{"formula": "one extra H2O molecule (intact or dissociated into two OH groups) in low-density a-InGaZnO4 (4.75 g/cm³)", "case": "mean of void-adjacent sites", "xc": "HSE06 (relaxed in HSE06)", "remark": "a learned potential made the glass; not checked against measurements, and a related check on crystals missed", "E(2 OH) − E(intact molecule) [eV]": -0.47}